{"formula": "CdAgRhH6", "sg": "F-43m, No. 216", "xc": "r2SCAN", "direction-averaged hole mass mh (harmonic mean) [m_0]": 0.825}
{"formula": "Ca4Mg2Te5S", "sg": "C2/m, No. 12", "xc": "r²SCAN+D3(BJ)-ATM", "direction-averaged hole mass mh (harmonic mean) [m_0]": 0.422}
{"formula": "BePb3STe3", "sg": "R3m, No. 160", "xc": "mBJ", "direction-averaged hole mass mh (harmonic mean) [m_0]": 0.423}
{"formula": "Pb2Cd2S3Se", "sg": "R-3m, No. 166", "xc": "r2SCAN", "direction-averaged hole mass mh (harmonic mean) [m_0]": 0.452}
{"formula": "Al3GaSe6", "sg": "Cm", "xc": "r2SCAN", "direction-averaged hole mass mh (harmonic mean) [m_0]": 0.574, "Γ-point frequency of the computational cell's topmost phonon branch [cm⁻¹]": 447.1, "ΔE_mix vs. I41md Ga2Se3 and I41md Al2Se3 [meV per atom]": 1.479}
{"formula": "Ga2Al3N5", "sg": "Imm2, No. 44", "xc": "PBEsol+D3", "direction-averaged hole mass mh (harmonic mean) [m_0]": 0.879}
{"formula": "Au2AsPSe8", "sg": "C2, No. 5", "xc": "r²SCAN+D3(BJ)", "remark": "doubtful", "direction-averaged hole mass mh (harmonic mean) [m_0]": 1.243}
{"formula": "Na2YScS4", "sg": "P2/m", "xc": "r²SCAN+D3(BJ)", "direction-averaged hole mass mh (harmonic mean) [m_0]": 0.558}
{"formula": "NaLiSeO4", "sg": "F-43m", "xc": "WC", "remark": "doubtful", "direction-averaged hole mass mh (harmonic mean) [m_0]": 2.426}
{"formula": "Na4ZnP2", "sg": "R-3m, No. 166", "xc": "SCAN", "direction-averaged hole mass mh (harmonic mean) [m_0]": 0.910}
{"formula": "KLi2P", "sg": "R3m, No. 160", "xc": "PBEsol+SOC", "remark": "doubtful", "direction-averaged hole mass mh (harmonic mean) [m_0]": 0.585}
{"formula": "LaAgSeTe", "sg": "R-3m, No. 166", "xc": "optB88-vdW", "direction-averaged hole mass mh (harmonic mean) [m_0]": 0.766}